Relaxed structures from a DFT study of an O vacancy near the interface of HfO2 on GaN(0001)

They can include metastable forms and reference structures, such as a clean host or a free molecule. Learned potentials proposed many of the starting structures, and made any amorphous part.

A periodic cell (Ga75H4Hf36N75O72, charge +2), relaxed in r2SCAN:
262
Lattice="11.4785 0 0 -0.4415 11.47 0 0.3635 -0.1144 23.3649" pbc="T T T"
N 6.732 0.469 0.086
N 5.777 3.481 0.099
N 2.57 4.093 0.086
N 10.276 7.905 0.06
N 1.007 10.311 0.075
N 0.622 1.768 0.194
N 8.967 2.664 0.153
N 10.992 4.774 0.166
N 4.856 6.468 0.185
N 1.829 7.08 0.238
N 7.002 8.687 0.192
N 4.146 9.404 0.17
N 8.013 5.69 0.285
N 9.359 11.01 0.264
N 3.679 1.07 0.365
Ga 8.837 9.138 0.641
Ga 4.374 4.654 0.749
Ga 0.545 8.49 0.713
Ga 8.496 0.905 0.806
Ga 7.548 3.854 0.816
Ga 9.838 6.155 0.822
Ga 5.833 10.122 0.819
Ga 2.811 10.678 0.754
Ga 0.138 0.054 0.901
Ga 5.41 1.712 0.852
Ga 2.283 2.309 0.938
Ga 10.742 3.002 0.884
Ga 1.24 5.309 0.871
Ga 3.546 7.705 0.944
Ga 6.641 6.922 0.958
N 4.429 4.656 2.744
N 0.498 8.482 2.706
N 8.878 9.223 2.673
N 2.72 10.752 2.745
N 0.066 0.041 2.824
N 8.462 0.837 2.76
N 5.377 1.622 2.792
N 10.666 3.086 2.84
N 7.564 3.892 2.779
N 1.342 5.39 2.814
N 9.768 6.179 2.783
N 5.808 10.053 2.778
N 2.272 2.348 2.861
N 6.657 6.937 2.858
N 3.563 7.715 2.856
Ga 6.699 0.347 3.416
Ga 3.612 1.058 3.406
Ga 8.886 2.61 3.424
Ga 5.782 3.413 3.401
Ga 2.69 4.144 3.436
Ga 11.063 4.885 3.442
Ga 8.009 5.671 3.431
Ga 4.877 6.421 3.432
Ga 1.776 7.194 3.405
Ga 10.204 7.984 3.359
Ga 7.129 8.758 3.382
Ga 4.045 9.512 3.413
Ga 0.965 10.234 3.403
Ga 9.316 10.989 3.38
Ga 0.499 1.823 3.468
N 10.188 7.982 5.335
N 7.111 8.75 5.348
N 6.678 0.329 5.366
N 3.584 1.072 5.364
N 0.474 1.84 5.42
N 8.87 2.615 5.395
N 5.781 3.394 5.36
N 2.681 4.144 5.389
N 11.06 4.903 5.406
N 7.986 5.684 5.385
N 4.883 6.444 5.376
N 1.783 7.2 5.367
N 4.023 9.5 5.368
N 0.93 10.25 5.37
N 9.307 11.017 5.351
Ga 11.51 0.041 5.994
Ga 8.436 0.819 6
Ga 5.35 1.597 5.972
Ga 2.257 2.344 5.982
Ga 10.629 3.121 6.028
Ga 7.544 3.9 5.994
Ga 4.452 4.663 5.982
Ga 1.353 5.422 6
Ga 9.75 6.212 5.991
Ga 6.651 6.976 5.98
Ga 3.551 7.721 5.984
Ga 0.463 8.471 6
Ga 8.867 9.243 6.005
Ga 5.786 10.014 5.991
Ga 2.695 10.761 5.997
N 5.342 1.594 7.924
N 2.241 2.339 7.944
N 4.443 4.667 7.923
N 6.63 6.994 7.94
N 3.533 7.721 7.947
N 5.765 10.021 7.947
N 11.494 0.054 7.967
N 8.42 0.823 7.971
N 10.619 3.129 8.046
N 7.538 3.914 7.966
N 1.345 5.416 7.971
N 9.739 6.224 7.955
N 0.446 8.465 7.964
N 8.854 9.257 7.972
N 2.678 10.762 7.956
Ga 3.588 1.075 8.546
Ga 5.75 3.381 8.524
Ga 2.691 4.129 8.52
Ga 7.963 5.738 8.544
Ga 6.646 0.318 8.591
Ga 0.494 1.815 8.557
Ga 8.813 2.599 8.561
Ga 11.046 4.967 8.569
Ga 4.866 6.455 8.552
Ga 1.779 7.208 8.59
Ga 10.16 7.996 8.647
Ga 7.086 8.773 8.615
Ga 4.014 9.492 8.582
Ga 0.906 10.244 8.562
Ga 9.293 11.023 8.638
N 6.646 0.34 10.549
N 3.596 1.076 10.499
N 5.747 3.389 10.462
N 2.707 4.089 10.461
N 7.939 5.784 10.484
N 4.83 6.451 10.505
N 4.004 9.487 10.545
N 0.894 10.237 10.507
N 0.475 1.836 10.615
N 8.805 2.618 10.626
N 11.02 4.953 10.605
N 1.743 7.166 10.576
N 10.141 8.005 10.619
N 7.065 8.816 10.572
N 9.291 11.051 10.605
Ga 10.601 3.137 10.798
Ga 7.48 4.009 10.976
Ga 2.293 2.329 11.093
Ga 4.448 4.663 11.087
Ga 1.386 5.324 11.065
Ga 6.585 7.043 11.117
Ga 2.661 10.76 11.063
Ga 11.508 -0.003 11.214
Ga 8.382 0.786 11.237
Ga 5.348 1.628 11.15
Ga 3.517 7.718 11.162
Ga 0.435 8.488 11.175
Ga 9.649 6.248 11.282
Ga 8.814 9.272 11.347
Ga 5.732 10.065 11.252
O 7.284 4.261 12.796
O 1.733 5.029 12.894
O 6.19 7.169 12.928
H 8.728 9.412 12.902
O 2.55 10.918 12.88
O 0.244 -0.036 13.047
O 5.419 1.685 13.019
O 2.405 2.273 13.009
O 4.502 4.578 12.975
O 3.289 7.823 13.024
O 8.172 0.822 13.15
O 9.408 6.284 13.091
O 0.619 8.471 13.074
O 5.561 10.246 13.135
Hf 1.5 6.803 13.873
Hf 7.577 2.669 13.967
Hf 4.094 0.64 14.117
Hf 6.127 5.487 14.064
Hf 0.719 1.503 14.172
Hf 3.07 3.86 14.156
Hf 4.909 8.5 14.199
Hf 1.462 9.852 14.43
Hf 7.104 11.035 14.729
O 9.126 3.715 14.762
O 11.46 5.842 14.925
O 4.722 6.573 14.887
O 6.812 8.976 14.911
Hf 9.418 5.926 14.989
O 3.467 10.154 15.019
O 2.055 0.46 15.111
O 6.196 3.575 15.11
O 1.415 3.102 15.308
O 2.535 5.513 15.274
O 10.616 1.492 15.379
O 1.89 7.993 15.428
O 5.653 0.375 15.497
O 3.912 2.346 15.487
O 7.414 6.125 15.518
O 7.81 1.498 15.695
O 0.035 9.857 15.836
O 8.717 10.483 15.822
O 9.646 7.691 16.196
O 4.546 8.47 16.343
Hf 0.873 4.762 16.439
Hf 3.597 6.792 16.61
Hf 7.852 8.647 16.6
Hf 9.291 2.799 16.691
Hf 10.374 11.374 16.702
Hf 5.878 2.143 16.751
Hf 4.399 10.429 16.942
O 9.254 4.973 16.986
O 5.007 5.334 17.107
O 6.444 10.168 17.093
Hf 2.527 2.071 17.211
Hf -0.048 8.316 17.353
O 0.842 1.065 17.54
O 7.416 3.226 17.486
O 11.18 3.536 17.494
O 2.505 4.233 17.461
Hf 7.09 5.306 17.57
O 0.358 6.263 17.645
O 3.517 0.354 17.746
O 7.026 7.357 17.929
O 9.789 1.211 17.97
O 1.792 8.716 17.975
O 4.405 2.666 18.209
O 10.669 10.014 18.227
O 6.014 0.68 18.25
O 3.409 6.651 18.655
O 8.269 9.428 18.675
Hf 4.007 4.672 18.836
Hf 10.269 5.382 18.806
O 4.518 9.66 18.81
O 10.275 7.503 19.136
Hf 11.413 2.099 19.172
O 8.33 5.636 19.182
Hf 6.488 10.433 19.169
O 1.932 2.574 19.311
O 6.004 4.699 19.262
O 9.998 3.543 19.639
Hf 2.916 8.61 19.572
Hf 4.371 0.91 19.715
Hf 7.981 7.535 19.808
Hf 9.704 10.316 19.973
O 11.424 0.433 20.345
O 2.571 10.49 20.341
O 8.418 0.047 20.398
O 6.486 8.826 20.444
O 5.581 2.336 20.739
O 5.368 11.36 20.732
O 1.587 4.956 20.784
O 1.491 7.586 20.81
O 4.103 4.652 20.958
O 10.201 5.745 21.047
O 11.381 9.632 21.019
O 4.062 7.643 21.058
O 9.127 8.661 21.101
O 2.957 1.35 21.25
Hf 6.198 4.322 21.203
O 11.564 2.75 21.279
O 7.954 3.246 21.288
O 6.89 6.393 21.289
Hf 10.958 7.648 21.27
Hf 7.159 1.229 21.474
Hf 1.999 3.157 21.502
Hf 1.141 11.158 21.474
Hf 9.948 3.828 21.694
Hf 2.775 6.237 21.686
Hf 5.763 7.988 22.085
H 9.763 11.002 22.617
H 3.975 1.054 22.714
H 8.244 5.799 22.657

A periodic cell (Ga75H4Hf36N75O72, charge +2), relaxed in r2SCAN:
262
Lattice="11.4785 0 0 -0.4415 11.47 0 0.3635 -0.1144 23.3649" pbc="T T T"
N 6.722 0.438 0.071
N 8.961 2.631 0.054
N 5.788 3.4 0.053
N 2.557 3.993 0.117
N 11.001 4.735 0.119
N 10.243 7.896 0.14
N 0.984 10.272 0.112
N 0.571 1.627 0.155
N 4.876 6.416 0.171
N 1.829 7.032 0.172
N 7.003 8.659 0.218
N 4.154 9.365 0.231
N 8.016 5.66 0.263
N 9.326 10.951 0.336
N 3.67 1 0.375
Ga 4.384 4.589 0.709
Ga 0.558 8.449 0.728
Ga 8.483 0.876 0.771
Ga 10.729 2.94 0.808
Ga 7.554 3.81 0.759
Ga 1.262 5.273 0.829
Ga 9.842 6.108 0.817
Ga 8.81 9.106 0.756
Ga 2.79 10.619 0.766
Ga 5.402 1.651 0.857
Ga 2.245 2.214 0.908
Ga 3.543 7.625 0.932
Ga 5.841 10.107 0.852
Ga 6.639 6.876 0.957
Ga -0.339 11.419 0.983
N 8.471 0.786 2.747
N 7.581 3.834 2.744
N 4.452 4.588 2.718
N 0.516 8.411 2.723
N 8.884 9.156 2.743
N 5.388 1.56 2.796
N 2.27 2.274 2.848
N 10.682 3.023 2.796
N 1.361 5.334 2.784
N 9.784 6.114 2.778
N 5.829 9.996 2.806
N 2.731 10.684 2.762
N 6.674 6.873 2.861
N 3.578 7.641 2.85
N -0.37 11.442 2.889
Ga 6.718 0.295 3.429
Ga 3.624 0.992 3.398
Ga 8.899 2.555 3.401
Ga 5.805 3.352 3.391
Ga 2.71 4.08 3.402
Ga 11.086 4.822 3.417
Ga 8.027 5.602 3.43
Ga 4.896 6.347 3.432
Ga 1.798 7.125 3.418
Ga 10.226 7.909 3.386
Ga 7.131 8.683 3.423
Ga 4.061 9.441 3.414
Ga 0.988 10.158 3.424
Ga 9.306 10.935 3.406
Ga 0.505 1.77 3.472
N 6.715 0.257 5.378
N 3.623 1 5.358
N 8.9 2.543 5.382
N 5.817 3.324 5.354
N 2.722 4.087 5.369
N 11.098 4.842 5.391
N 8.022 5.605 5.388
N 4.922 6.368 5.383
N 1.818 7.127 5.381
N 10.221 7.902 5.363
N 7.138 8.663 5.382
N 4.055 9.425 5.373
N 0.965 10.168 5.386
N 9.323 10.941 5.369
N 0.505 1.779 5.451
Ga 2.324 2.291 5.942
Ga 8.468 0.752 6.023
Ga 5.391 1.528 5.979
Ga 10.64 3.081 5.998
Ga 7.577 3.824 6.007
Ga 4.497 4.589 5.998
Ga 1.39 5.349 6.012
Ga 9.779 6.13 6.021
Ga 6.689 6.884 6.014
Ga 3.593 7.644 5.997
Ga 0.497 8.391 6.029
Ga 8.896 9.162 6.03
Ga 5.817 9.938 6.006
Ga 2.733 10.689 6.004
Ga 11.091 11.415 5.962
N 5.397 1.509 7.925
N 2.313 2.284 7.929
N 4.509 4.576 7.947
N 11.536 -0.023 7.958
N 8.482 0.74 7.988
N 7.602 3.81 7.97
N 1.395 5.343 7.985
N 9.778 6.12 7.992
N 6.693 6.883 7.98
N 3.59 7.64 7.959
N 0.487 8.396 7.993
N 8.906 9.175 7.995
N 5.814 9.929 7.957
N 2.722 10.694 7.957
N 10.671 3.076 8.061
Ga 0.542 1.763 8.23
Ga 6.7 0.227 8.602
Ga 3.645 1.004 8.562
Ga 8.874 2.51 8.608
Ga 5.827 3.282 8.564
Ga 2.75 4.07 8.553
Ga 11.113 4.907 8.645
Ga 8.009 5.605 8.617
Ga 4.917 6.371 8.591
Ga 1.835 7.14 8.605
Ga 7.135 8.675 8.635
Ga 4.056 9.419 8.593
Ga 0.957 10.186 8.584
Ga 10.196 7.897 8.673
Ga 9.348 10.937 8.675
N 6.724 0.215 10.546
N 3.652 1.026 10.484
N 5.858 3.254 10.496
N 2.785 4.034 10.479
N 4.036 9.427 10.547
N 0.93 10.217 10.514
N 8.938 2.49 10.62
N 7.986 5.588 10.573
N 4.884 6.37 10.552
N 1.807 7.122 10.579
N 10.181 7.879 10.64
N 7.127 8.693 10.584
N 9.393 10.95 10.634
N 11.117 4.887 10.688
Ga 10.712 3.061 10.916
Ga 7.579 3.789 11.14
Ga 4.555 4.547 11.113
Ga 1.508 5.288 11.138
Ga 6.665 6.916 11.137
Ga 0.475 8.442 11.13
Ga 2.715 10.723 11.082
Ga 8.454 0.668 11.235
Ga 5.425 1.494 11.207
Ga 2.458 2.308 11.232
Ga 3.57 7.666 11.189
Ga 5.778 9.945 11.258
N 0.553 1.858 11.396
Ga 9.678 6.142 11.378
Ga 8.873 9.164 11.371
Ga 11.127 11.394 11.372
O 4.868 4.25 12.921
O 2.118 5.21 12.924
H 8.827 9.242 12.92
O 2.502 11.036 12.857
O 5.481 1.225 13.01
O 7.639 3.664 13.012
O 6.406 6.939 12.969
O 0.631 8.536 12.992
O 8.336 0.608 13.13
O 2.805 2.395 13.096
O 3.363 7.86 13.064
O 5.639 9.921 13.116
O 9.206 6.14 13.161
O -0.117 11.304 13.215
Hf 0.868 1.767 13.821
Hf 1.538 6.945 13.882
Hf 6.475 5.144 14.019
Hf 3.979 0.764 14.172
Hf 8.7 2.374 14.207
Hf 5.085 8.025 14.191
Hf 1.249 10.086 14.319
Hf 3.421 4.258 14.354
O 11.438 5.898 14.639
O 4.745 6.06 14.617
Hf 6.809 11.01 14.579
O 10.552 1.67 14.85
O 6.772 8.952 14.993
O 1.934 0.768 15.085
O 1.49 3.353 15.064
Hf 9.463 6.122 15.115
O 3.102 10.373 15.137
O 9.148 3.982 15.331
O 2.435 5.826 15.399
O 3.983 2.46 15.521
O 1.459 8.206 15.469
O 5.539 0.312 15.572
O 7.614 1.614 15.566
O 5.966 4.038 15.648
O 7.462 6.203 15.572
O -0.114 10.164 15.786
O 8.497 10.69 15.822
O 4.275 8.335 16.128
O 9.688 7.912 16.241
Hf 0.705 4.839 16.28
Hf 10.659 0.2 16.522
Hf 5.861 2.198 16.726
Hf 7.82 8.832 16.666
Hf 4.154 10.328 16.869
Hf 2.44 2.16 17.029
O 10.153 5.333 17.016
Hf 2.907 7.117 16.964
O 4.478 5.736 17.233
Hf 0.011 8.625 17.18
O 6.189 10.109 17.162
Hf 6.426 5.44 17.3
O 11.499 3.343 17.382
Hf 9.289 3.404 17.401
O 2.374 4.273 17.378
O 0.83 1.014 17.498
O 0.798 6.568 17.462
O 7.33 3.526 17.637
O 3.57 0.527 17.664
O 6.82 7.411 17.834
O 2.048 8.951 17.841
O 9.747 1.493 17.881
O 4.414 2.872 18.147
O 10.461 10.247 18.071
O 6.094 0.91 18.354
O 8.11 9.482 18.677
Hf 3.665 4.745 18.873
Hf 10.665 5.875 18.934
O 4.374 9.845 18.887
O 8.674 5.968 18.954
O 3.114 6.796 19.027
Hf 11.572 2.18 19.102
O 10.805 7.859 19.116
O 5.784 5.002 19.244
Hf 6.33 10.556 19.174
O 2.151 2.512 19.254
O 10.108 3.749 19.413
Hf 4.303 1.19 19.582
Hf 7.704 7.536 19.706
Hf 2.826 8.887 19.712
Hf 9.608 10.395 19.891
O 11.343 0.534 20.256
O 8.354 0.124 20.391
O 1.643 5.014 20.387
O 2.257 10.668 20.373
O 6.34 8.947 20.495
O 5.576 2.51 20.64
O 5.682 0.077 20.75
O 1.36 7.825 20.923
O 9.02 8.58 20.884
O 3.968 4.649 21.045
Hf 6.141 4.41 21.105
O 10.375 5.86 21.07
O 11.667 2.895 21.179
O 7.974 3.416 21.186
O 6.843 6.451 21.247
O 3.974 7.865 21.16
O 2.958 1.49 21.34
O 11.076 9.887 21.301
Hf 10.847 7.874 21.383
Hf 7.088 1.318 21.462
Hf 2.152 3.308 21.472
Hf 2.661 6.419 21.488
Hf 1.395 -0.059 21.602
Hf 9.991 3.91 21.575
Hf 5.745 8.047 22.135
H 8.247 5.779 22.639
H 3.981 0.979 22.721
H 9.789 10.827 22.688

A periodic cell (Ga75H4Hf36N75O72, charge +2), relaxed in r2SCAN:
262
Lattice="11.4785 0 0 -0.4415 11.47 0 0.3635 -0.1144 23.3649" pbc="T T T"
N 8.955 2.63 0.042
N 5.786 3.397 0.046
N 6.72 0.44 0.07
N 0.569 1.624 0.136
N 2.552 3.996 0.115
N 10.996 4.737 0.106
N 10.24 7.899 0.142
N 0.981 10.273 0.106
N 4.874 6.415 0.158
N 1.823 7.035 0.176
N 7 8.66 0.215
N 4.152 9.366 0.231
N 8.015 5.658 0.259
N 9.321 10.951 0.335
N 3.666 0.997 0.365
Ga 4.38 4.586 0.711
Ga 0.555 8.453 0.736
Ga 8.481 0.875 0.777
Ga 10.725 2.938 0.801
Ga 7.552 3.807 0.762
Ga 1.257 5.272 0.834
Ga 9.841 6.108 0.822
Ga 8.805 9.109 0.764
Ga 2.785 10.618 0.769
Ga 5.396 1.648 0.858
Ga 2.242 2.211 0.902
Ga 3.543 7.624 0.933
Ga 5.839 10.109 0.854
Ga 6.636 6.876 0.954
Ga -0.344 11.417 0.98
N 8.472 0.782 2.749
N 7.582 3.826 2.742
N 4.449 4.581 2.715
N 0.516 8.407 2.725
N 8.884 9.151 2.745
N 5.384 1.553 2.794
N 2.268 2.267 2.834
N 10.681 3.016 2.78
N 1.359 5.325 2.785
N 9.786 6.105 2.778
N 3.578 7.633 2.847
N 5.829 9.99 2.804
N 2.728 10.68 2.762
N 6.673 6.867 2.856
N -0.371 11.437 2.879
Ga 6.717 0.289 3.428
Ga 3.617 0.99 3.405
Ga 8.907 2.55 3.41
Ga 5.805 3.344 3.39
Ga 2.707 4.066 3.409
Ga 11.085 4.807 3.426
Ga 8.026 5.595 3.429
Ga 4.895 6.339 3.432
Ga 1.797 7.117 3.417
Ga 10.225 7.901 3.387
Ga 7.13 8.677 3.424
Ga 4.059 9.435 3.413
Ga 0.982 10.158 3.432
Ga 9.312 10.932 3.415
Ga 0.504 1.765 3.47
N 6.715 0.245 5.373
N 3.616 0.994 5.361
N 0.505 1.769 5.422
N 8.914 2.534 5.389
N 5.821 3.313 5.35
N 2.72 4.065 5.372
N 11.098 4.818 5.399
N 8.022 5.594 5.385
N 4.922 6.354 5.381
N 1.819 7.115 5.377
N 10.222 7.886 5.36
N 7.139 8.651 5.38
N 4.057 9.411 5.368
N 0.958 10.164 5.39
N 9.334 10.933 5.375
Ga 8.471 0.741 6.016
Ga 5.387 1.517 5.973
Ga 2.293 2.269 5.981
Ga 10.667 3.046 6.047
Ga 7.583 3.81 6.002
Ga 4.493 4.572 5.995
Ga 1.391 5.333 6.007
Ga 9.782 6.112 6.016
Ga 6.689 6.872 6.013
Ga 3.593 7.631 5.995
Ga 0.497 8.382 6.021
Ga 8.901 9.152 6.024
Ga 5.819 9.927 6.003
Ga 2.733 10.678 5.994
Ga 11.101 11.437 6.002
N 5.407 1.494 7.918
N 2.303 2.259 7.94
N 4.512 4.561 7.943
N 2.732 10.671 7.943
N 11.547 -0.023 7.97
N 8.481 0.721 7.98
N 7.6 3.796 7.968
N 1.399 5.327 7.982
N 9.779 6.103 7.991
N 6.694 6.866 7.98
N 3.592 7.62 7.958
N 0.489 8.369 7.984
N 8.906 9.153 7.987
N 5.818 9.912 7.955
N 10.685 3.046 8.078
Ga 3.651 0.985 8.537
Ga 2.752 4.043 8.541
Ga 6.705 0.21 8.597
Ga 0.57 1.729 8.571
Ga 8.877 2.493 8.581
Ga 5.825 3.266 8.559
Ga 11.116 4.884 8.619
Ga 8.01 5.588 8.612
Ga 4.917 6.351 8.589
Ga 1.837 7.119 8.602
Ga 7.139 8.659 8.63
Ga 4.06 9.4 8.585
Ga 0.961 10.164 8.553
Ga 9.357 10.919 8.649
Ga 10.198 7.879 8.664
N 6.73 0.194 10.546
N 3.681 0.982 10.463
N 5.854 3.236 10.495
N 2.792 4.02 10.475
N 4.047 9.399 10.541
N 0.957 10.168 10.486
N 0.591 1.76 10.647
N 8.922 2.468 10.625
N 7.987 5.569 10.572
N 4.886 6.347 10.555
N 1.809 7.096 10.584
N 10.183 7.855 10.635
N 7.131 8.673 10.583
N 9.385 10.92 10.614
N 11.122 4.867 10.712
Ga 10.701 3.041 10.785
Ga 2.441 2.257 11.122
Ga 7.573 3.772 11.133
Ga 4.551 4.524 11.116
Ga 1.519 5.265 11.147
Ga 6.665 6.898 11.129
Ga 0.476 8.418 11.111
Ga 2.726 10.693 11.072
Ga 8.46 0.642 11.231
Ga 5.429 1.471 11.191
Ga 3.573 7.645 11.183
Ga 5.782 9.925 11.249
Ga 11.15 11.395 11.224
Ga 9.678 6.121 11.377
Ga 8.88 9.146 11.363
O 4.853 4.236 12.935
O 2.13 5.224 12.943
H 8.84 9.232 12.914
O 2.54 10.976 12.861
O 5.453 1.234 13.004
O 2.651 2.329 12.999
O 7.618 3.662 13.011
O 6.395 6.932 12.966
O 0.609 8.565 12.982
O 0.388 0.034 13.059
O 8.324 0.606 13.135
O 3.356 7.863 13.063
O 5.626 9.921 13.114
O 9.187 6.133 13.161
Hf 1.528 6.972 13.872
Hf 0.87 1.82 13.952
Hf 6.483 5.146 14.019
Hf 3.957 0.767 14.155
Hf 8.672 2.377 14.207
Hf 5.085 8.037 14.178
Hf 1.223 10.11 14.289
Hf 3.448 4.331 14.389
O 11.432 5.913 14.637
O 4.737 6.065 14.614
Hf 6.788 11.016 14.581
O 10.512 1.676 14.893
O 6.769 8.957 14.989
O 1.905 0.79 15.135
O 1.525 3.412 15.096
Hf 9.455 6.134 15.11
O 3.031 10.408 15.169
O 9.123 3.994 15.327
O 2.428 5.887 15.405
O 3.957 2.474 15.497
O 1.424 8.251 15.452
O 5.503 0.312 15.559
O 7.571 1.621 15.554
O 5.933 4.058 15.65
O 7.453 6.212 15.575
O 11.308 10.203 15.729
O 8.469 10.712 15.836
O 4.258 8.364 16.102
O 9.677 7.931 16.236
Hf 0.702 4.887 16.3
Hf 10.625 0.219 16.55
Hf 5.836 2.211 16.72
Hf 7.804 8.847 16.668
Hf 4.124 10.347 16.877
O 10.153 5.353 17.009
Hf 2.903 7.154 16.974
Hf 2.432 2.204 17.065
O 4.481 5.776 17.239
Hf -0.004 8.66 17.154
O 6.168 10.121 17.159
Hf 6.425 5.461 17.311
Hf 9.28 3.434 17.405
O 11.502 3.362 17.369
O 2.372 4.33 17.393
O 0.815 1.037 17.504
O 0.787 6.616 17.461
O 7.318 3.536 17.623
O 3.562 0.56 17.674
O 6.806 7.437 17.839
O 2.049 8.987 17.833
O 9.726 1.524 17.898
O 4.398 2.899 18.144
O 10.461 10.267 18.066
O 6.087 0.928 18.346
O 8.106 9.507 18.675
Hf 3.669 4.782 18.885
Hf 10.634 5.913 18.933
O 8.644 5.979 18.924
O 4.363 9.868 18.891
O 3.106 6.826 19.029
Hf 11.554 2.204 19.105
O 10.776 7.893 19.107
O 2.128 2.547 19.247
O 5.781 5.017 19.25
Hf 6.323 10.575 19.171
O 10.103 3.782 19.407
Hf 4.305 1.206 19.595
Hf 7.701 7.56 19.71
Hf 2.812 8.912 19.72
Hf 9.605 10.412 19.895
O 11.338 0.551 20.253
O 8.351 0.14 20.394
O 1.639 5.039 20.403
O 2.258 10.694 20.381
O 6.332 8.96 20.49
O 5.579 2.529 20.637
O 5.683 0.096 20.75
O 1.349 7.842 20.923
O 9.012 8.604 20.892
O 3.966 4.671 21.05
Hf 6.136 4.427 21.119
O 10.35 5.888 21.06
O 11.654 2.913 21.174
O 7.972 3.437 21.185
O 6.846 6.466 21.241
O 3.964 7.89 21.161
O 2.955 1.519 21.328
O 11.072 9.906 21.301
Hf 10.84 7.895 21.394
Hf 7.092 1.339 21.471
Hf 2.139 3.331 21.479
Hf 2.657 6.44 21.499
Hf 1.387 -0.036 21.611
Hf 9.986 3.931 21.583
Hf 5.74 8.059 22.137
H 8.248 5.782 22.636
H 3.984 0.973 22.711
H 9.778 10.826 22.687
